r2SCAN+rVV10 gives a free-standing (100) film of 8 cation layers cut from tetragonal (P42/nmc) Hf0.5Zr0.5O2 (indexed on a 3.6 × 3.6 × 5.2 Å cell, Hf and Zr in alternate planes, with 3 × (O added as a peroxide) on each face per 37 Å² cell) (remark: not checked against measurements) an energy of the crystal that it was cut from relative to the bulk monoclinic (P21/c) phase of 94.5 meV per cation.
PBEsol on r2SCAN+rVV10 geometries predicts that a free-standing (111) slab of polar orthorhombic (Pca21) HfO2 with 10 cation layers (polar along c, both faces bare) (remark: not checked against measurements) has an energy of the crystal that it was cut from relative to the bulk monoclinic (P21/c) phase of 60.0 meV per cation and a vacuum level at the polarization's positive face minus that at its negative face of -4.23 eV.
LDA on r2SCAN+rVV10 geometries gives a free-standing (010) film of 6 cation layers cut from non-polar orthorhombic (Pbcn) ZrO2 (indexed on a 5.0 × 5.6 × 5.2 Å cell, with 1 H2O taken up on each face per 26 Å² cell) (remark: not checked against measurements) an energy of the crystal that it was cut from relative to the bulk monoclinic (P21/c) phase of 198.1 meV per cation.